- hydroxylated wurtzite ZnO(0001), with 5.6 bridging OH per nm², surface O atom (bonded to Zn, and to C of the adsorbate; accepting an H bond from O; 0.6 Å above the adsorbate-free surface's top heavy atom) beside intact adsorbed CO, coverage 0.92 per nm²: r2SCAN ΔSCF on r2SCAN+rVV10 geometries (remark: the slab has an unscreened polarization field; a bond of the surface opens) relaxation contribution to the O 1s chemical shift with respect to the substrate peak 0.64 eV